{"compound": "SrRhGa4", "space_group": "Cmcm, No. 63", "method": "r²SCAN", "spectral extent of optical hyperbolicity [eV]": 0.00, "average interband ε₂ between 800 and 2500 nm": 53}
{"compound": "Sr2Cu2Sn", "space_group": "C2/c", "method": "r²SCAN", "spectral extent of optical hyperbolicity [eV]": 0.00, "average interband ε₂ between 800 and 2500 nm": 37}
{"compound": "BaGa2Sn", "space_group": "Pnma, No. 62", "method": "r²SCAN", "spectral extent of optical hyperbolicity [eV]": 0.00, "average interband ε₂ between 800 and 2500 nm": 36}
{"compound": "Pt4CuZn", "space_group": "P4/mmm, No. 123", "method": "r²SCAN", "spectral extent of optical hyperbolicity [eV]": 0.00, "average interband ε₂ between 800 and 2500 nm": 37}
{"compound": "La2Ag2Sn", "space_group": "P4/mbm", "method": "r²SCAN", "spectral extent of optical hyperbolicity [eV]": 0.00, "average interband ε₂ between 800 and 2500 nm": 34}
{"compound": "Ti10PdSb5", "space_group": "I422, No. 97", "method": "r²SCAN", "spectral extent of optical hyperbolicity [eV]": 0.00, "average interband ε₂ between 800 and 2500 nm": 43}
{"compound": "Ti5Ta2Mo5", "space_group": "C2/m, No. 12", "method": "r²SCAN", "spectral extent of optical hyperbolicity [eV]": 0.00, "average interband ε₂ between 800 and 2500 nm": 55}
{"compound": "YAu3", "space_group": "P63/mmc, No. 194", "method": "r²SCAN", "spectral extent of optical hyperbolicity [eV]": 0.00, "average interband ε₂ between 800 and 2500 nm": 44}
{"compound": "FeRhAl2", "space_group": "P4/mmm, No. 123", "method": "r²SCAN", "spectral extent of optical hyperbolicity [eV]": 0.00, "average interband ε₂ between 800 and 2500 nm": 31}
{"compound": "Ba4YZn5", "space_group": "P4/mmm, No. 123", "method": "r²SCAN", "spectral extent of optical hyperbolicity [eV]": 0.00, "average interband ε₂ between 800 and 2500 nm": 29}
{"compound": "Cu8Ga2Al", "space_group": "C2/m, No. 12", "method": "r²SCAN", "spectral extent of optical hyperbolicity [eV]": 0.00, "average interband ε₂ between 800 and 2500 nm": 25}
{"compound": "BaAg2AsTe4", "space_group": "I222", "method": "r²SCAN+rVV10", "spectral extent of optical hyperbolicity [eV]": 0.00, "average interband ε₂ between 800 and 2500 nm": 5.4}
{"compound": "Sr2CuIn8", "space_group": "P4/mmm, No. 123", "method": "r²SCAN", "spectral extent of optical hyperbolicity [eV]": 0.00, "average interband ε₂ between 800 and 2500 nm": 61}
{"compound": "CaRh6Sn3Si", "space_group": "P-6m2, No. 187", "method": "r²SCAN", "spectral extent of optical hyperbolicity [eV]": 0.00, "average interband ε₂ between 800 and 2500 nm": 37}
{"compound": "CaNi2Si", "space_group": "R-3m, No. 166", "method": "r²SCAN", "spectral extent of optical hyperbolicity [eV]": 0.84, "average interband ε₂ between 800 and 2500 nm": 5.7}
{"compound": "Rh7Ga3", "space_group": "C2/m, No. 12", "method": "r²SCAN", "spectral extent of optical hyperbolicity [eV]": 0.00, "average interband ε₂ between 800 and 2500 nm": 64}
{"compound": "Pd3S8", "space_group": "R-3, No. 148", "method": "r²SCAN", "spectral extent of optical hyperbolicity [eV]": 0.00, "average interband ε₂ between 800 and 2500 nm": 27}
{"compound": "Zn3Ga2Al3", "space_group": "Cmcm, No. 63", "method": "r²SCAN", "spectral extent of optical hyperbolicity [eV]": 0.00, "average interband ε₂ between 800 and 2500 nm": 83}
{"compound": "Zr5Pt", "space_group": "Cmmm", "method": "r²SCAN", "spectral extent of optical hyperbolicity [eV]": 0.00, "average interband ε₂ between 800 and 2500 nm": 60}
{"compound": "Sr2Rh3Ir", "space_group": "R-3m, No. 166", "method": "r²SCAN", "spectral extent of optical hyperbolicity [eV]": 0.00, "average interband ε₂ between 800 and 2500 nm": 50}
{"compound": "La2AgAu3", "space_group": "Fmmm", "method": "r²SCAN", "spectral extent of optical hyperbolicity [eV]": 0.00, "average interband ε₂ between 800 and 2500 nm": 36}
{"compound": "Th7Ru3", "space_group": "P63mc, No. 186", "method": "r²SCAN", "spectral extent of optical hyperbolicity [eV]": 0.00, "average interband ε₂ between 800 and 2500 nm": 77}
{"compound": "MgZrPd2Al2", "space_group": "P-3m1, No. 164", "method": "r²SCAN", "spectral extent of optical hyperbolicity [eV]": 0.00, "average interband ε₂ between 800 and 2500 nm": 25}
{"compound": "CdBi2", "space_group": "C2/m", "method": "r²SCAN+rVV10", "spectral extent of optical hyperbolicity [eV]": 0.00, "average interband ε₂ between 800 and 2500 nm": 69}
{"compound": "Cu2PdSnS4", "space_group": "I-42m", "method": "r²SCAN", "spectral extent of optical hyperbolicity [eV]": 0.00, "average interband ε₂ between 800 and 2500 nm": 11}
{"compound": "BaCu2Sn", "space_group": "P63/mmc", "method": "r²SCAN", "spectral extent of optical hyperbolicity [eV]": 0.00, "average interband ε₂ between 800 and 2500 nm": 19}
{"compound": "Y4Ru3Rh", "space_group": "Pmmm", "method": "r²SCAN", "spectral extent of optical hyperbolicity [eV]": 0.00, "average interband ε₂ between 800 and 2500 nm": 16}
{"compound": "LaScB12", "space_group": "P4/mmm, No. 123", "method": "r²SCAN", "spectral extent of optical hyperbolicity [eV]": 0.00, "average interband ε₂ between 800 and 2500 nm": 8.4}
{"compound": "MgRh2PdC", "space_group": "P4/mmm", "method": "r²SCAN", "spectral extent of optical hyperbolicity [eV]": 0.00, "average interband ε₂ between 800 and 2500 nm": 38}
{"compound": "Ca2Ir5Ga4", "space_group": "Fmmm", "method": "r²SCAN", "spectral extent of optical hyperbolicity [eV]": 0.00, "average interband ε₂ between 800 and 2500 nm": 46}
{"compound": "Co5In", "space_group": "Cmmm, No. 65", "method": "r²SCAN", "spectral extent of optical hyperbolicity [eV]": 0.00, "average interband ε₂ between 800 and 2500 nm": 28}
{"compound": "Ta4GaSiC2", "space_group": "P-6m2", "method": "r²SCAN", "spectral extent of optical hyperbolicity [eV]": 0.00, "average interband ε₂ between 800 and 2500 nm": 34}